Calculated properties

Within HSE06 with spin-orbit coupling where it matters, over all directions, trigonal SrMg2Sb2 (P-3m1) (carriers: electrons) is found to have a me* of 0.31 m_e.
Within r²SCAN+rVV10, InTe2 (C2/m) is found to have an E_form of -0.3 eV/atom.
orthorhombic CuCdVO4 (Cmcm) was studied in the study of doping limits (r²SCAN, against HSE06's band edges), where its n-type dopability limit below the conduction-band minimum (CBM) equals 1.40 eV, its p-type Fermi-level pinning energy above the valence-band maximum equals -0.15 eV and its lower of the two doping limits, each measured into the gap from its band edge equals -0.15 eV.
Within the study of doping limits (r²SCAN+rVV10, against HSE06's band edges), trigonal ordered Ga0.5Al0.5N (P3m1) is found to have an n-type dopability limit below the conduction-band minimum (CBM) of -0.48 eV, a p-type Fermi-level pinning energy above the valence-band maximum of 0.20 eV and a max(n-type doping limit below CBM, p-type doping limit above VBM) of 0.20 eV.
orthorhombic Cu2HgSiS4 (Pmn2_1) was studied in r2SCAN, where its net magnetic moment μ equals 0.0 μ_B/atom.
Within r2SCAN, the orthorhombic YNi4Pt(201) surface (Cmmm) is found to have a work function of 4.2 eV.
the trigonal Ti3VGa2N2(10-10) surface (P3m1) was studied in RPBE, where its O adsorption energy (RPBE) equals -1.751 eV.
Within r2SCAN, the (100) surface of Rh2HfSn (I4/mmm) is found to have a work function of 4.2 eV.
Within HSE06+D3, tetragonal Ga2TeS2 (I4_1md) is found to have an E_form of -0.7 eV/atom.
Within r2SCAN, K2PbBe2F8 (R-3m) is found to have a calculated VBM–CBM gap of 6.1 eV.
monoclinic Ti4N5 (C2/m) was studied in r2SCAN, where its net magnetic moment μ equals 0.0 μ_B/atom.
Within r2SCAN, trigonal La2Ga6Al (P-3m1) is found to have a shear modulus G of 47 GPa and a Young's modulus of elasticity of 117 GPa.
PbS3 (P21/m) was studied in r²SCAN+rVV10, where its crystal density equals 4.73 g cm⁻³, its formation energy with respect to competing phases equals 82 meV per atom and its crystal binding energy relative to isolated atoms equals 3.34 eV/atom.
Within r2SCAN, monoclinic SrRhPb (C2/m) is found to have an atomic volume of 27 Å3/atom.
Within r²SCAN+rVV10, Sr2Mg17 (R-3m) is found to have a crystal density of 2.01 g cm⁻³, a crystal binding energy relative to isolated atoms of 1.88 eV/atom and a density of states at the Fermi level of 0.455 per eV per atom.
tetragonal Mg3Ni4Si4N3 (I4/mmm) was studied in r2SCAN, where its shear modulus G equals 63 GPa and its Young's modulus of elasticity equals 166 GPa.
Within r2SCAN, triclinic Na6ScNb3Si6O24 (P1) is found to have an incompressibility of 102 GPa.
Within r²SCAN+rVV10, the (010) surface of Na2PdS2 (Cmc21) is found to have a surface energy of 0.7 J m-2.
cubic BaScO3 (Pm-3m) was studied in r2SCAN, where its atomic volume equals 15 Å3/atom.
rhombohedral Sb4Te2S (R-3m) was studied in r²SCAN+rVV10, where its incompressibility equals 31 GPa.
Within r2SCAN, the MnP-type MoAs(101) surface is found to have a surface energy of 1.1 J m-2.
Within r2SCAN, the monoclinic HgPdP2O7(20-1) surface (C2/c) is found to have a surface energy of 0.6 J m-2.
Within r²SCAN+rVV10, orthorhombic Pd3Se (Cmcm) is found to have an atomic volume of 16 Å3/atom.
Within r²SCAN+U+rVV10, CaMg3Cr8F48 (P-1) (remark: the magnetic order is undecided) is found to have a net magnetic moment μ of 0.1 μ_B/atom.